Compound & Case & Functional & Remark & Spread of initial-state C 1s binding-energy shifts over like sites (maximum minus minimum) [eV] \\
\hline
bare (100) face of MgO & C atom (bonded to O and 2 C; one of 2 alike) of intact adsorbed acetylacetone (enol), surface concentration Γ = 0.71 nm⁻² & r2SCAN on r2SCAN+rVV10 geometries & at best metastable, as a reacted form is lower & 0.10 \\